DFT results

Formula	Symmetry	Theory	Mean atomic volume [A^3/atom]
Pr3VO7	#173	r²SCAN	14.5